HNEtMe adsorbed on α-cristobalite SiO2(101) with 4.9 single silanols per nm², undissociated, 0.61 molecules/nm² / ωB97M-V//r2SCAN+rVV10 (remark: the same calculation in r2SCAN+rVV10 missed its lab check; at best metastable, as a reacted form is lower in r2SCAN+rVV10) / adsorption energy (negative if bound): -0.89 eV